Computed values

Si2N2O, recoiling N atom, sinoite structure, axes c < b < a, bonded to 3 Si, 200-atom cell at 0 K, kicked along [-0.17 1 -0.64], 54° from pointing at a bonded neighbour, on a line that passes 1.4 Å from the Si atom 1.0 Å ahead, one trajectory after a recoil of 17.2 eV by r2SCAN (remark: not checked against measurements) -> maximum potential energy along the trajectory relative to the perfect crystal 14.93 eV
InGaAs2, recoiling As atom, CuAu-ordered zinc blende structure, bonded to 2 Ga and 2 In, 144-atom cell at 0 K, kicked along [-1 0.25 0.08], 41° from pointing at a bonded neighbour, on a line that passes 1.6 Å from the Ga atom 1.9 Å ahead, one trajectory after a recoil of 17.2 eV by r2SCAN molecular dynamics -> excess potential energy over the defect-free crystal at t = 677.07 fs 10.26 eV